crystal	symmetry	theory	remark	result
trigonal Bi2Be2LiK	P-3m1	r2SCAN	-	D_calc 5.710 g/cm³; mean NN distance 2.781 Å; unit-cell edge length a 4.309 Å; lattice parameter c 8.720 Å; ⟨d⟩ from the Bi site to its 3 NNs 2.607 Å
SiSn	P3m1	HSE06	-	D_calc 4.497 g/cm³; mean NN distance 2.600 Å; unit-cell edge length a 4.243 Å; lattice parameter c 17.38 Å; ⟨d⟩ from the Sn site to its 4 NNs 2.601 Å
tetragonal AuNb	P4/mmm	r2SCAN	-	D_calc 13.82 g/cm³; mean NN distance 2.897 Å; unit-cell edge length a 2.897 Å; lattice parameter c 4.149 Å; ⟨d⟩ from the Au site to its 12 NNs 2.909 Å
LiHfPdIn	F-43m	r2SCAN	-	D_calc 10.01 g/cm³; mean NN distance 2.799 Å; unit-cell edge length a 6.463 Å; ⟨d⟩ from the Hf site to its 8 NNs 2.799 Å
tetragonal InEr2La	P4/mmm	PBEsol	doubtful: the run may have ended in a false, metastable or unconverged electronic or spin state	D_calc 8.181 g/cm³; mean NN distance 3.325 Å; unit-cell edge length a 3.582 Å; lattice parameter c 9.305 Å; ⟨d⟩ from the Er site to its 13 NNs 3.534 Å
beta-HfBaP2O8	-	HSE06	-	D_calc 4.607 g/cm³; mean NN distance 1.690 Å; unit-cell edge length a 5.262 Å; lattice parameter c 7.602 Å; ⟨d⟩ from the Hf site to its 6 NNs 2.050 Å
cubic V4TiHf	F-43m	r2SCAN	-	D_calc 7.686 g/cm³; mean NN distance 2.682 Å; unit-cell edge length a 7.190 Å; ⟨d⟩ from the Ti site to its 16 NNs 3.015 Å
tetragonal Ag2KPO4	I-42m	HSE06	-	D_calc 4.909 g/cm³; mean NN distance 1.925 Å; unit-cell edge length a 5.786 Å; lattice parameter c 7.068 Å; d_avg (O site to first-shell neighbours) 1.549 Å